Calculated properties

mono-Br-terminated Si(100)-(2×1) (one Br bonded to each dimer atom), etch step (*Si)2SiBr2 + Br(g) → (*Si)SiBr3 + *Si• (Br• breaking the Si-Si back bond; once the site has reacted with 1 Br2), 1.18 nm² cell
functional: rev-vdW-DF2//r2SCAN+rVV10
remark: r2SCAN+rVV10 missed its lab check on barriers; includes the strain of a crowded layer; its electronic state is in doubt; one ligand starts as a bridge to another atom; other bonds change too; semilocal DFT tends to lower or remove radicals' barriers
activation barrier in the reverse direction: 1.19 eV

amorphous In-Zn-O with In:Zn = 1:2, O atom (neighbours Zn at 2.00 Å (which has 4 O), In at 2.12 Å (5 O), In at 2.17 Å (5 O), In at 2.42 Å (6 O); 2.68 Å from the defect) at an O vacancy (charge +2; the missing O was bonded to 2 In and 2 Zn; nearest metals Zn at 2.2 Å, Zn at 2.7 Å, In at 2.8 Å, In at 3.0 Å and Zn at 3.1 Å)
functional: HSE06 on r2SCAN geometries
remark: such values missed their lab check; a learned potential made the glass; the sign means little, as η is near 1
¹⁷O C_Q: 2.80 MHz
EFG asymmetry parameter η: 0.88

c-In2O3, Mn incorporated on the In sublattice, C2-symmetric In site, charge +2, 2 unpaired electrons, no free-carrier scattering, 1e20 defects/cm³
functional: HSE06 (partly with r2SCAN force constants) + T-matrix and Boltzmann transport
remark: the same calculation in r2SCAN missed its lab check on dopants that give free carriers; the defect's scattering is probably a little low; leaves out scattering by the defect's spin or reorientation
mean phonon scattering rate at 0.5 THz due solely to defect-induced IFC changes: 0.062 ns⁻¹
mean phonon scattering rate at 1 THz due solely to defect-induced IFC changes: 1.0 ns⁻¹
mean phonon scattering rate at 1.5 THz due solely to defect-induced IFC changes: 5.8 ns⁻¹
mean phonon scattering rate at 2 THz due solely to defect-induced IFC changes: 28 ns⁻¹
mean phonon scattering rate at 3 THz due solely to defect-induced IFC changes: 140 ns⁻¹
mean phonon scattering rate at 4 THz due solely to defect-induced IFC changes: 110 ns⁻¹

amorphous In-Ga-Zn-O (In:Ga:Zn = 2:1:3), In atom (bonded to 6 O; 3.91 Å from the defect) at interstitial H (charge -1; as H on metal; nearest metals Zn at 1.6 Å, In at 1.9 Å, In at 3.1 Å, In at 3.3 Å and Zn at 3.5 Å)
functional: LAK on r2SCAN geometries
remark: such values missed their lab check, which had only other elements; a learned potential made the glass; usually not the lowest form at this charge; the sign means little, as η is near 1
¹¹⁵In quadrupole coupling C_Q (eQV_zz/h): -187 MHz

ferroelectric orthorhombic HfO2, Mg-vacancy pair (Mg_{Hf}–V_{O}), charge +1, spin 1/2, on the O site with 3 Hf at a mean 2.10 Å, about C1 symmetry, nucleus: O with 4 Hf at 2.14 to 2.21 Å, 2.69 Å from the atom with the most spin
functional: DFT-HSE06
remark: this charge is never the stable one; the electron may be partly the host's own
PAW-sphere p spin population of the atom: 0.022 electrons

Sb on the Si site at the Pnma NiSi(010)/bilayer graphene coincidence interface, substituting for Si 1.6 Å from the interface plane, one solute atom per 1.13 nm², matched at 4:21 surface cells, rotated by 12.6°, graphene strained by 2.4% and 1%
functional: r2SCAN+rVV10
remark: not checked against measurements; an idealized interface, with no sites tried inside the graphene
segregation energy relative to a substitutional site in bulk NiSi (negative = favorable segregation): -1.88 eV

gaseous RhH(C2H4)(CH3O)(acac), acac: acetylacetonate
functional: ωB97X-D3(BJ)
molecular dipole moment: 3.65 D

ZrO2(-111) (monoclinic, clean surface), surface Zr atom (bonded to 6 O, and to N of the adsorbate; 1.4 Å below the adsorbate-free surface's top heavy atom; one of 2 alike) beside intact adsorbed benzotriazole, coverage 0.75 per nm²
functional: r2SCAN on r2SCAN+rVV10 geometries
Q_Bader of Zr (ground state): 2.63 e
q_Bader(Zr) with the core hole (hole charge included): 2.68 e
initial-state Zr 3d5/2 CLS range over like atoms (max − min): 0.10 eV

4H-CSi [P63mc], Sc-Si pair (Sc_{Si}–Si_{C}), 4H polytype, charge 0, spin 1/2, on the quasi-cubic site of C and the quasi-cubic site of Si, about C3v symmetry, nucleus: Si with 4 C at 1.90 Å, 3.22 Å from the atom with the most spin
functional: PBEsol on HSE06 geometries
Voronoi atomic spin population ρ: 0.004 electrons

amorphous In-Ga-O with In:Ga = 1:2, O atom (of a hydroxyl; neighbours Ga at 2.00 Å (which has 5 O), Ga at 2.14 Å (6 O), In at 2.32 Å (5 O); H at 0.987 Å; 0.99 Å from the defect) at interstitial H (charge -1; as a hydroxyl; nearest metals Ga at 2.5 Å, Ga at 2.5 Å, Ga at 2.5 Å, Ga at 2.6 Å and In at 2.8 Å)
functional: LAK on r2SCAN geometries
remark: such values missed their lab check; a learned potential made the glass; metals trap two of the electrons, and in HSE06 such forms are almost never as stable as charge +1; includes a lasting rearrangement of the glass
¹⁷O C_Q: -4.33 MHz
EFG asymmetry parameter η: 0.47

amorphous HfO2 film on amorphous In3GaZn2O8, O atom (bonded to 1 W at 1.78 Å and 1 Ga at 1.90 Å with an angle of 133°; bonded to the added W; 2.4 Å into the amorphous In3GaZn2O8 from the interface) at W on In's site with added H (charge +4; 4.5 Å into the amorphous In3GaZn2O8 from the interface) in a stack
functional: DFT-HSE06
remark: one small model of the interface; includes a wider rearrangement of the stack
oxygen partial atomic charge (IAO scheme, ground state): -0.64 e

fluorinated α-Al2O3(0001), with 15.3 F per nm², ligand transfer F* + Al(CH3)3 → CH3* + AlF(CH3)2, which hands CH3 to a top Al atom (originally bonded to 3 O and 3 F; already with 1 CH3 in place of as many F), 1.37 nm² cell
functional: r2SCAN+rVV10
remark: not checked against measurements; a surface atom is also pulled from its site; other bonds change too
energy of reaction from the isolated reactants to the adsorbed products, without desorption: 0.28 eV

α-cristobalite SiO2(101) with 4.9 single silanols per nm², reaction O-Sb(OEt)2* + H2O + H2O → O-Sb(OH)(OEt)* + EtOH + H2O (co-reactant's ligand exchange; following O-H* + Sb(OEt)3 → O-Sb(OEt)2* + EtOH; the grafted Sb is bonded to one O of the surface), 1.63 nm² cell
functional: ωB97M-V//r2SCAN+rVV10
remark: not checked against measurements
pre-reaction co-adsorption energy of both molecules, negative for binding: -1.24 eV
reaction energy after desorption of the gaseous product, relative to the separated reactants: 0.28 eV
E_rxn at the most stable site found (separated products vs. separated reactants): 0.15 eV
energy of reaction from isolated reactants to adsorbed products, before any product desorbs: -0.52 eV
ΔE_des for release of both gas-phase products: 0.80 eV

atomic iodine adsorbed on platinum (111)
functional: RPBE//rev-vdW-DF2
remark: the same calculation in rev-vdW-DF2 missed its lab check on binding energies
harmonic Gibbs free energy of adsorption at 10 Pa and 200 °C: -1.17 eV
harmonic Gibbs free energy of adsorption at 10 Pa and 300 °C: -0.96 eV
harmonic Gibbs free energy of adsorption at 10 Pa and 400 °C: -0.75 eV

Si40C44H60 model of a-SiC:H at 42 at% H, reaction Si-H + H2S → Si-SH + H2 of one molecule with one Si-H bond, at one 1.5 Å bond picked for a low transition state, with the attacked Si bonded to 1 H and 3 C, and the leaving H to 1 Si, in the product
functional: r2SCAN+rVV10
remark: the glass is a bond-switching model
Bader charge on the attacked Si atom: 2.69 e
partial charge (Bader) on the molecule's S: -0.66 e

(10-10)-cut slab of B4 (wurtzite, P63mc) AlN with 6 cationic layers and vacuum on both sides, 3×2 cell, bare, doped with 1 Sc for Al per 92 Å² cell, dopants in the middle layers
functional: one-shot HSE06 on r2SCAN+rVV10 orbitals and geometries
remark: not checked against measurements; the k-mesh can miss a band edge
ionization potential (IP) at the face with the higher vacuum level: 6.46 eV
ionisation potential referenced to the lower of the two faces' vacuum levels: 6.42 eV
E_vac − E_CBM at the surface with the higher vacuum level: 2.50 eV
electron affinity χ at the face with the lower vacuum level: 2.46 eV
computed band gap (counting any surface states): 3.96 eV

exchange reaction VCl4(g) + Zn(C2H5)2(g) → V(C2H5)Cl3(g) + Zn(C2H5)Cl(g)
functional: PBE0-D3(BJ) on a saddle from the learned potential OrbMol-v2
remark: not checked against measurements; DFT didn't confirm this saddle
doublet transition-state energy without ZPE, relative to the free reactants: -13.2 kJ mol⁻¹

SiH3SiH2SiH2 adsorbed on the Si-terminated TaSi2(10-12) surface pre-covered by 7.9 Br nm⁻², 1.53 nm² cell
functional: rev-vdW-DF2
remark: the surface itself rearranges; the layer rearranges into a higher form than its reference, and a lower one may exist; the layer has a lower arrangement that the search missed; may include a further rebuilding of the surface
minimum Si(ads)-Si(surf) bond distance: 2.30 Å
shortest adsorbate-to-substrate Si–Ta bond distance: 2.92 Å
shortest adsorbate-to-substrate H–Ta bond distance: 2.00 Å
length of the longest Si-H bond within the adsorbed species: 1.61 Å
intra-adsorbate Si–Si bond length: 2.35 Å

amorphous In-Ga-Zn oxide (In:Ga:Zn = 5:1:3), Zn atom (bonded to 4 O; 2.76 Å from the defect) at an O vacancy (charge +2; the missing O was bonded to 2 In and 2 Zn; nearest metals In at 2.1 Å, Zn at 2.2 Å, In at 2.6 Å, Zn at 2.8 Å and In at 3.4 Å)
functional: LAK on r2SCAN geometries
remark: such values missed their lab check; a learned potential made the glass; the sign means little, as η is near 1
zinc-67 quadrupolar coupling C_Q: 17.7 MHz

Cu [Fm-3m], ordered Mo-for-Cu substitution (1 per 16 Cu sites), neutral Cu15Mo cell of symmetry Im-3m, in tension along [110], other stresses relaxed
functional: DFT-r2SCAN
remark: run without spin, though a magnetic state lies lower at the highest stress
elastic strain energy per atom under a tensile strain of 1%: 0.5 meV/atom
elastic strain energy per atom under a tensile strain of 2.5%: 2.8 meV/atom
elastic strain energy per atom under a tensile strain of 5%: 9.5 meV/atom
elastic strain energy per atom under a tensile strain of 6.2%: 13.5 meV/atom
elastic strain energy per atom under a tensile strain of 6.9%: 15.6 meV/atom
elastic strain energy per atom under a tensile strain of 7.5%: 17.5 meV/atom

a free-standing (0001) film of 4 cation layers cut from hexagonal (P-3m1) La2O3, indexed on a 3.9 × 3.9 × 6.1 Å cell, 2×2 cell, with 3 × (O replaced by NH) on each face per 53 Å² cell
functional: HSE06 on r2SCAN+rVV10 geometries
remark: not checked against measurements; sensitive to the arrangement of H; the k-mesh can miss a band edge
average bulk-based EA of the two surfaces: 0.70 eV

monoclinic GaInO4Zn [P2/m], Al-vacancy pair (Al_{Zn}–V_{Ga}), with its cations ordered, net spin 1 μB at charge +1 and 0 μB at charge 0
functional: DD-r2SCAN
remark: one charge is never the lowest (negative U); from an extrapolated curve; such barriers missed their lab check, and real ones can be far lower
classical barrier to hole trapping by the defect in charge state 0, from configuration-coordinate curves: 0.12 eV

thermal ALD of CuAl2 on Al/Cu-terminated θ-CuAl2(101) from Cu(P(CH3)3)Cp, then Al(CH3)3, then H2, doses: 10 Pa for 2 s then 100 Pa for 10 s then 100 Pa for 10 s, with 5 s purges
functional: a mean-field microkinetic model on RPBE//rev-vdW-DF2 (worse than guessing on published processes)
remark: this model missed its lab check; the precursor already loosens a ligand as it lands; the model has no sink for the precursor's carbon, so any that stays limits growth; saturation is unsure, as dense layers rebuild the surface; self-limited growth, off the film's composition; the amount may depend on the film's assumed reach
net Al loading per cycle at T = 300 °C: 3.1 atoms/nm²
net Cu loading per cycle at T = 300 °C: 6.9 atoms/nm²

reaction Mo(CH2CHCH2)Cp(CO)2* → Mo(cyclo[CCHCHCHCH])(CH2CHCH2)(CO)2* + H* on Mo(110) precovered with 4.6 O per nm², 1.75 nm² cell
functional: rev-vdW-DF2
remark: this method missed its lab check on clean surfaces' barriers; the barrier may be too high, as the path starts above the reactants' lowest state; any barrier to entering the layer is left out
transition-state energy referenced to the vapor-phase reactant: -3.31 eV